{"formula": "reaction Sc(Me-amd)Cp2* → Sc(CH3NC(CH3)NCH2)Cp2* + H* on Al/Sc-terminated Al3Sc(111)", "case": "Me-amd: N,N'-dimethylacetamidinate", "xc": "optB88-vdW//rev-vdW-DF2", "remark": "the same calculation in rev-vdW-DF2 missed its lab check", "activation energy from the adsorbed reactant [eV]": 1.22, "energy of the activated complex relative to the reactant in the gas phase [eV]": -0.10}
{"formula": "interstitial oxygen in amorphous indium gallium zinc oxide (In:Ga:Zn = 4:1:1)", "case": "at a site where it rests at charge 0 as a peroxide ion, with O bonded to In at 2.22 Å, In at 2.30 Å, In at 2.30 Å, and O bonded to In at 2.16 Å, In at 2.17 Å", "xc": "r2SCAN meta-GGA", "remark": "a learned potential made the glass; not checked against measurements, and a related check on crystals missed; the RPA puts such levels lower in energy; one site in one model; includes a lasting rearrangement of the glass", "(0/2−) defect level below the bottom of the conduction band [eV]": 0.35}